{"compound": "protonolysis reaction Ta(CH₃)₃Cl₂(g) + CH₃OH(g) → Ta(CH₃O)(CH₃)₃Cl(g) + HCl(g)", "method": "ωB97X-D3(BJ)", "length of the reacting Ta–Cl bond in the first reactant [Å]": 2.33, "Mayer bond order of the reacting Ta-Cl bond in the first reactant": 1.11, "Hirshfeld partial charge on the Ta atom of the first reactant [e]": 0.68, "R_H–O (reacting bond in reactant 2) [Å]": 0.96, "MBO(H–O) for the reacting bond in the second reactant": 0.98}
{"compound": "homogeneous gas reaction TaCl₅ + GeH₂ → Ta(GeH₂Cl)Cl₄ (bond insertion)", "method": "ωB97X-D3(BJ)", "length of the reacting Ta–Cl bond in the first reactant [Å]": 2.27, "Mayer bond order of the reacting Ta-Cl bond in the first reactant": 1.22, "Hirshfeld partial charge on the Ta atom of the first reactant [e]": 0.61}
{"compound": "pre-reaction complex of the gas-phase protolysis Ta(OH)Cl₄ + H₂O → Ta(OH)₂Cl₃ + HCl", "system": "spin-zero state", "method": "ωB97X-D3(BJ)", "length of the Ta–Cl bond that is cleaved in the reaction [Å]": 2.34, "Ta-Cl Mayer bond order (bond broken by the reaction)": 1.05, "length of the H–O bond that is cleaved in the reaction [Å]": 0.97, "H-O Mayer bond order (bond broken by the reaction)": 0.94, "r(Ta–O) for the bond made in the reaction [Å]": 2.29, "Ta-O MBO (bond formed on reaction)": 0.40}